When an O atom (bonded to 1 Ga and 3 Zn; 3.77 Å from the defect) at interstitial H (charge -1; as a hydroxyl; nearest metals In at 2.6 Å, Zn at 2.6 Å, Ga at 2.7 Å, Ga at 2.8 Å and In at 3.0 Å) in am-InGaZnO₄ is calculated with LAK on r2SCAN geometries (remark: such values missed their lab check; a learned potential made the glass; metals trap two of the electrons, and in HSE06 such forms are almost never as stable as charge +1; includes a lasting rearrangement of the glass), the quadrupole coupling C_Q of ¹⁷O is -3.78 MHz.